DFT results

We ran HSE12 on chalcopyrite GeMgP2 ((001) plane strained biaxially by +3%, remaining dimensions unchanged) and found that its calculated smallest direct gap is 2.322 eV and its median energy of the optical transitions is 5.130 eV. Experiment gives unstrained GeMgP2 (sphalerite, F-43m) a band gap of 2.0 eV.
When CdI2-type NiO2 (+1.6% strain applied along the [1-100] axis) is calculated with HSE06+D3, the calculated smallest direct gap is 2.743 eV, the energy relative to the unstrained cell is 2.880 meV/atom and the uniaxial stress, positive in tension is 5.830 GPa.